Formula; System; Functional; Force pulling the Si back (at 5.97 fs) [eV/Å]; Force pulling the Si back (at 12.64 fs) [eV/Å]; Force pulling the Si back (at 18.95 fs) [eV/Å]; Force pulling the Si back (at 27.7 fs) [eV/Å]; Force pulling the Si back (at 36.4 fs) [eV/Å]; Force pulling the Si back (at 46.03 fs) [eV/Å]
H/Si(100)-(2×1) (two H per dimer, one on each atom); recoil ejection of Si from the surface, kick along the outward normal to the Si atom, which has 4 Si-Si bonds to the surface and lies 2.61 Å below the highest atom, 1.18 nm² cell at 0 K, one trajectory after a recoil of 12.36 eV; r²SCAN molecular dynamics; 5.20; 4.56; 2.65; 1.66; 1.42; 1.77